Calculated properties

Task: estimate the AM05 result for La2RuAlO6 in P4/mmm (at 8 GPa).
Answer: electronic density of states near the Fermi level (within about 0.2 eV) 0.271 states/eV per atom

Q: What does LDA (VWN) give for Se2 Ti1 in P3̄m1 (lattice parameters set to SnSe₂ values) (remark: doubtful)?
A: The electronic density of states near the Fermi level (within about 0.2 eV) is 0.339 states/eV per atom.

Q: What does DFT (PBEsol) give for TiTa2W2Cr in C2/m?
A: The electronic density of states near the Fermi level (within about 0.2 eV) is 0.444 states/eV per atom, the Hill shear modulus is 98.16 GPa and the Hill-averaged Young's modulus is 259.0 GPa.

Task: estimate the DFT (PBEsol) result for hexagonal close-packed Ru (+2.25% [0001]/[11̄00] shear strain).
Answer: electronic density of states near the Fermi level (within about 0.2 eV) 0.779 states/eV per atom, average v_F 6.983 10⁵ m/s, energy relative to the unstrained structure 4.271 meV per atom and shear stress component 4.579 GPa

Task: estimate the PW91 result for CuTaS3 in Amm2.
Answer: electronic density of states near the Fermi level (within about 0.2 eV) 0.402 states/eV per atom

Q: What does PW91 give for face-centered cubic Pt?
A: The electronic density of states near the Fermi level (within about 0.2 eV) is 1.824 states/eV per atom and the average v_F is 4.184 10⁵ m/s.

Q: What does revPBE give for fcc W?
A: The electronic density of states near the Fermi level (within about 0.2 eV) is 1.298 states/eV per atom and the average v_F is 4.641 10⁵ m/s.

Task: estimate the DFT (PBEsol) result for Al1 P1 Sr1 in P4/nmm (lattice parameters set to SrSnP values).
Answer: electronic density of states near the Fermi level (within about 0.2 eV) 0.208 states/eV per atom

Task: estimate the DFT (PBEsol) result for cubic Laves phase YAl₂ (+0.5% (001) biaxial strain).
Answer: electronic density of states near the Fermi level (within about 0.2 eV) 0.599 states/eV per atom

Q: What does DFT (PBE) give for Mn2 Re1 Sn1 in Fm3̄m (remark: doubtful)?
A: The electronic density of states near the Fermi level (within about 0.2 eV) is 0.854 states/eV per atom and the average v_F is 2.351 10⁵ m/s.

Task: estimate the DFT (PBEsol) result for Mo1 Pt4 Ti1 in F4̄3m.
Answer: electronic density of states near the Fermi level (within about 0.2 eV) 1.052 states/eV per atom, spin polarisation in the vicinity of the Fermi level -9.61 % and maximum atom-resolved spin moment 0.747 μB

Task: estimate the vdW-DF-cx result for Sn1 Te4 Zr1 in P3̄m1 (+1% biaxial strain in (0001), no Poisson relaxation).
Answer: electronic density of states near the Fermi level (within about 0.2 eV) 0.324 states/eV per atom

Task: estimate the optB88-vdW result for Al2 Ni1 Pt1 in P4/mmm (+3.38% [010]/[001] shear strain).
Answer: electronic density of states near the Fermi level (within about 0.2 eV) 0.383 states/eV per atom, average v_F 7.633 10⁵ m/s, energy relative to the unstrained structure 4.286 meV per atom and shear stress component 3.041 GPa

Task: estimate the LAK result for antiperovskite Co₃ZnC.
Answer: electronic density of states near the Fermi level (within about 0.2 eV) 0.465 states/eV per atom, spin polarisation in the vicinity of the Fermi level -53.06 % and maximum atom-resolved spin moment 1.679 μB

Task: estimate the DFT (PBEsol) result for Hg3 S3 Sn1 Te1 in Pmm2.
Answer: electronic density of states near the Fermi level (within about 0.2 eV) 0.254 states/eV per atom

Q: What does RPBE give for In3NPAs in P3m1?
A: The electronic density of states near the Fermi level (within about 0.2 eV) is 0.116 states/eV per atom.

Q: What does DFT (PBE) give for Ti2HfCN2 in P3m1?
A: The electronic density of states near the Fermi level (within about 0.2 eV) is 0.367 states/eV per atom, the Drude plasma energy ħω_p averaged over directions is 5.625 eV, the Drude ħω_p (ab-plane component) is 5.842 eV, the intraband plasma energy for polarisation parallel to the c axis is 5.165 eV, the direction-averaged resistivity scaling figure of merit (ρ_0λ) is 9.608 10⁻¹⁶ Ω m² and the resistivity–mean free path product in the basal plane is 8.805 10⁻¹⁶ Ω m².

Q: What does DFT (PBE) give for Pb2TiReO6 in Fm-3m?
A: The electronic density of states near the Fermi level (within about 0.2 eV) is 0.428 states/eV per atom.

Task: estimate the PW91 result for HfTiSi4 in Amm2 (+3% biaxial strain in the (001) plane).
Answer: electronic density of states near the Fermi level (within about 0.2 eV) 0.303 states/eV per atom, energy relative to the unstrained structure 24.30 meV per atom and mean in-plane stress σ_∥ (positive = tensile) 7.843 GPa

Task: estimate the DFT (PBEsol) result for Au1 Ga1 in Cmmm (remark: doubtful: it relaxed to a cell whose proportions differ from the given one's by over 8%).
Answer: electronic density of states near the Fermi level (within about 0.2 eV) 0.297 states/eV per atom and average v_F 10.30 10⁵ m/s

Q: What does AM05 give for C4 Hf3 Ti1 in Cmmm?
A: The electronic density of states near the Fermi level (within about 0.2 eV) is 0.145 states/eV per atom.

Task: estimate the r2SCAN+rVV10 result for Ge2Si in I4/mmm.
Answer: electronic density of states near the Fermi level (within about 0.2 eV) 0.388 states/eV per atom, average v_F 12.01 10⁵ m/s and energy per atom referenced to the P3m1 structure 574.5 meV per atom

Q: What does DFT (PBE) give for antiperovskite Mn₃AlC in Pm3̄m (lattice parameters set to Mn₃ZnC values) (remark: doubtful)?
A: The electronic density of states near the Fermi level (within about 0.2 eV) is 0.912 states/eV per atom.

Q: What does DFT (PBEsol) give for Au1 Cu2 Pt1 Zn4 in Pmmm (lattice parameters set to CoAuCu₂Zn₄ values)?
A: The electronic density of states near the Fermi level (within about 0.2 eV) is 0.262 states/eV per atom.